Calculated properties

Kr–Ir pair (neutral atoms, isolated), lowest-lying state found, measured from the free-atom dissociation limit by scalar-relativistic r²SCAN (remark: not checked against measurements; lacks spin-orbit coupling, which matters here) -> pair potential V(r) at r = 1.1 Å 142.7 eV, pair potential V(r) at r = 1.2 Å 90.56 eV, pair potential V(r) at r = 1.3 Å 57.95 eV, pair potential V(r) at r = 1.4 Å 37.20 eV, pair potential V(r) at r = 1.5 Å 23.84 eV, pair potential V(r) at r = 1.6 Å 15.22 eV
Ne–Hg pair (neutral atoms, isolated), lowest-lying state found, measured from the free-atom dissociation limit by scalar-relativistic r²SCAN (remark: not checked against measurements) -> pair potential V(r) at r = 1.2 Å 44.05 eV, pair potential V(r) at r = 1.3 Å 28.80 eV, pair potential V(r) at r = 1.4 Å 18.98 eV, pair potential V(r) at r = 1.5 Å 12.63 eV, pair potential V(r) at r = 1.6 Å 8.481 eV, pair potential V(r) at r = 1.8 Å 3.929 eV
C–Si pair (neutral atoms, isolated), lowest-lying state found, measured from the free-atom dissociation limit by scalar-relativistic PBE0 (remark: not checked against measurements) -> pair potential V(r) at r = 0.3 Å 917.8 eV, pair potential V(r) at r = 0.35 Å 639.4 eV, pair potential V(r) at r = 0.4 Å 453.7 eV, pair potential V(r) at r = 0.45 Å 328.2 eV, pair potential V(r) at r = 0.5 Å 242.0 eV, pair potential V(r) at r = 0.6 Å 139.4 eV
As–Pb pair (neutral atoms, isolated), lowest-lying state found, measured from the free-atom dissociation limit by scalar-relativistic MP2 (remark: not checked against measurements; lacks spin-orbit coupling, which matters here) -> pair potential V(r) at r = 1.8 Å 4.117 eV, pair potential V(r) at r = 2 Å -0.219 eV, pair potential V(r) at r = 2.2 Å -1.793 eV
an isolated pair of neutral Br and Lu atoms, lowest electronic state found, relative to the separate atoms by scalar-relativistic LDA (remark: not checked against measurements) -> pair potential V(r) at r = 1.4 Å 33.90 eV, pair potential V(r) at r = 1.5 Å 20.82 eV, pair potential V(r) at r = 1.6 Å 11.94 eV, pair potential V(r) at r = 1.8 Å 1.672 eV, pair potential V(r) at r = 2 Å -3.055 eV, pair potential V(r) at r = 2.2 Å -5.030 eV
H–Te pair (neutral atoms, isolated), lowest-lying state found, measured from the free-atom dissociation limit by scalar-relativistic MP2 (remark: not checked against measurements) -> pair potential V(r) at r = 0.25 Å 687.7 eV, pair potential V(r) at r = 0.3 Å 463.5 eV, pair potential V(r) at r = 0.35 Å 320.4 eV, pair potential V(r) at r = 0.4 Å 227.3 eV, pair potential V(r) at r = 0.45 Å 165.7 eV, pair potential V(r) at r = 0.5 Å 123.7 eV
B–Ar pair (neutral atoms, isolated), lowest-lying state found, measured from the free-atom dissociation limit by scalar-relativistic MP2 (remark: not checked against measurements) -> pair potential V(r) at r = 0.07 Å 11574.2 eV, pair potential V(r) at r = 0.1 Å 6864.0 eV, pair potential V(r) at r = 0.125 Å 4838.1 eV, pair potential V(r) at r = 0.15 Å 3594.1 eV, pair potential V(r) at r = 0.2 Å 2191.3 eV, pair potential V(r) at r = 0.25 Å 1429.8 eV
an isolated pair of neutral Se and Rb atoms, lowest electronic state found, relative to the separate atoms by scalar-relativistic LDA (remark: not checked against measurements) -> pair potential V(r) at r = 1.3 Å 48.12 eV, pair potential V(r) at r = 1.4 Å 32.11 eV, pair potential V(r) at r = 1.5 Å 21.51 eV, pair potential V(r) at r = 1.6 Å 14.47 eV, pair potential V(r) at r = 1.8 Å 5.816 eV, pair potential V(r) at r = 2 Å 1.339 eV
Mg–S pair (neutral atoms, isolated), lowest-lying state found, measured from the free-atom dissociation limit by scalar-relativistic ωB97M-V (remark: not checked against measurements) -> pair potential V(r) at r = 0.9 Å 73.03 eV, pair potential V(r) at r = 1 Å 49.54 eV, pair potential V(r) at r = 1.1 Å 34.31 eV, pair potential V(r) at r = 1.2 Å 23.70 eV, pair potential V(r) at r = 1.3 Å 15.88 eV, pair potential V(r) at r = 1.4 Å 10.02 eV
P–Ag pair (neutral atoms, isolated), lowest-lying state found, measured from the free-atom dissociation limit by scalar-relativistic Hartree-Fock (remark: not checked against measurements) -> pair potential V(r) at r = 1.2 Å 43.35 eV, pair potential V(r) at r = 1.3 Å 28.43 eV, pair potential V(r) at r = 1.4 Å 18.86 eV, pair potential V(r) at r = 1.5 Å 12.54 eV, pair potential V(r) at r = 1.6 Å 8.272 eV, pair potential V(r) at r = 1.8 Å 3.338 eV
Zr–Ru pair (neutral atoms, isolated), lowest-lying state found, measured from the free-atom dissociation limit by scalar-relativistic Hartree-Fock (remark: not checked against measurements) -> pair potential V(r) at r = 0.7 Å 865.1 eV, pair potential V(r) at r = 0.8 Å 520.7 eV, pair potential V(r) at r = 0.9 Å 308.5 eV, pair potential V(r) at r = 1 Å 183.1 eV, pair potential V(r) at r = 1.1 Å 109.6 eV, pair potential V(r) at r = 1.2 Å 65.34 eV
an isolated pair of neutral H and Ti atoms, lowest electronic state found, relative to the separate atoms by scalar-relativistic ωB97M-V (remark: not checked against measurements) -> pair potential V(r) at r = 0.25 Å 372.6 eV, pair potential V(r) at r = 0.3 Å 256.3 eV, pair potential V(r) at r = 0.35 Å 179.7 eV, pair potential V(r) at r = 0.4 Å 128.1 eV, pair potential V(r) at r = 0.45 Å 92.69 eV, pair potential V(r) at r = 0.5 Å 68.07 eV